We ran r²SCAN on cubic MgZnGe [F-43m, No. 216] and found that its resistivity at 300 K of a square wire 8 nm wide in r2SCAN is 46.3 μΩ cm.

When AuCu3-type MgPd3 is calculated with r²SCAN, the resistivity at 300 K of a square wire 8 nm wide in r2SCAN is 20.1 μΩ cm.

We ran r²SCAN on ScTiAl6 [P4/mmm] and found that its resistivity at 300 K of a square wire 8 nm wide in r2SCAN is 21.6 μΩ cm and its thermal conductivity of the electrons at 300 K is 67 W/(m K).

When tetragonal BaIr2B2 [I4/mmm, No. 139] is calculated with r²SCAN, the resistivity at 300 K of a square wire 8 nm wide in r2SCAN is 43.3 μΩ cm.

When tetragonal Ni3BeH [P4/mmm, No. 123] is calculated with r²SCAN, the resistivity at 300 K of a square wire 8 nm wide in r2SCAN is 11.5 μΩ cm.

We ran r²SCAN on rhombohedral TiTaC2 [R-3m, No. 166] and found that its resistivity at 300 K of a square wire 8 nm wide in r2SCAN is 29.0 μΩ cm.

We ran r²SCAN on MAX-phase Ti2GaN and found that its resistivity at 300 K of a square wire 8 nm wide in r2SCAN is 34.5 μΩ cm.

We ran r²SCAN on AlB2-type yttrium diboride [P6/mmm, No. 191] and found that its resistivity at 300 K of a square wire 8 nm wide in r2SCAN is 27.4 μΩ cm.

When α-ThSi2-type lanthanum disilicide is calculated with r²SCAN, the resistivity at 300 K of a square wire 8 nm wide in r2SCAN is 36.8 μΩ cm.

When trigonal Pt2InSb [P-3m1, No. 164] is calculated with r²SCAN, the resistivity at 300 K of a square wire 8 nm wide in r2SCAN is 19.8 μΩ cm.

We ran r²SCAN on monoclinic RbPd2As2 [C2/m, No. 12] and found that its resistivity at 300 K of a square wire 8 nm wide in r2SCAN is 35.8 μΩ cm.

We ran r²SCAN on rock-salt YBi [Fm-3m] and found that its resistivity at 300 K of a square wire 8 nm wide in r2SCAN is 98.8 μΩ cm.

We ran r²SCAN on La2Ga2I [P63/mmc] and found that its resistivity at 300 K of a square wire 8 nm wide in r2SCAN is 58.0 μΩ cm.

When ThAg2 [P6/mmm] is calculated with r²SCAN, the resistivity at 300 K of a square wire 8 nm wide in r2SCAN is 27.7 μΩ cm.

We ran r²SCAN on tetragonal calcium monofluoride (CaF) [P4/nmm, No. 129] and found that its resistivity at 300 K of a square wire 8 nm wide in r2SCAN is 17.8 μΩ cm.

When tetragonal HfBi [P4/nmm, No. 129] is calculated with r²SCAN, the resistivity at 300 K of a square wire 8 nm wide in r2SCAN is 40.0 μΩ cm.

When Li3Pt3BeB [P-6] is calculated with r²SCAN, the resistivity at 300 K of a square wire 8 nm wide in r2SCAN is 40.7 μΩ cm.

We ran r²SCAN on orthorhombic LiCa2Pd2 [Immm, No. 71] and found that its resistivity at 300 K of a square wire 8 nm wide in r2SCAN is 13.1 μΩ cm.

We ran r²SCAN on GaZr2GeTe2 [P-4m2] and found that its resistivity at 300 K of a square wire 8 nm wide in r2SCAN is 51.0 μΩ cm.

When tetragonal ThNi2Si2 [I4/mmm, No. 139] is calculated with r²SCAN, the resistivity at 300 K of a square wire 8 nm wide in r2SCAN is 21.1 μΩ cm.

We ran r²SCAN on cubic Laves phase LaAl2 [Fd-3m] and found that its resistivity at 300 K of a square wire 8 nm wide in r2SCAN is 73.0 μΩ cm.

When cubic YCd3 [Fm-3m, No. 225] is calculated with r²SCAN, the resistivity at 300 K of a square wire 8 nm wide in r2SCAN is 27.1 μΩ cm.

When tetragonal PtCd [P4/mmm, No. 123] is calculated with r²SCAN, the resistivity at 300 K of a square wire 8 nm wide in r2SCAN is 14.8 μΩ cm.

When hexagonal Hf2PTe [P6_3/mmc, No. 194] is calculated with r²SCAN, the resistivity at 300 K of a square wire 8 nm wide in r2SCAN is 40.4 μΩ cm.

When hexagonal CaMg2 [P6_3/mmc, No. 194] is calculated with r²SCAN, the resistivity at 300 K of a square wire 8 nm wide in r2SCAN is 26.2 μΩ cm.

We ran r²SCAN on Li2LaCu2Si2 [R-3m] and found that its resistivity at 300 K of a square wire 8 nm wide in r2SCAN is 24.0 μΩ cm.

We ran r²SCAN on Lu2IrPd [Fm-3m] and found that its resistivity at 300 K of a square wire 8 nm wide in r2SCAN is 13.6 μΩ cm.

When Lu3Si5H [P-62m] is calculated with r²SCAN, the resistivity at 300 K of a square wire 8 nm wide in r2SCAN is 62.8 μΩ cm.

We ran r²SCAN on rhombohedral Hf2CN [R-3m, No. 166] and found that its resistivity at 300 K of a square wire 8 nm wide in r2SCAN is 24.6 μΩ cm.

When LiNi2Sn3 [P-6m2] is calculated with r²SCAN, the resistivity at 300 K of a square wire 8 nm wide in r2SCAN is 18.8 μΩ cm.

We ran r²SCAN on hexagonal La2CI [P6_3/mmc, No. 194] and found that its resistivity at 300 K of a square wire 8 nm wide in r2SCAN is 66.9 μΩ cm.

When LiPt [P-6m2] is calculated with r²SCAN, the resistivity at 300 K of a square wire 8 nm wide in r2SCAN is 7.7 μΩ cm.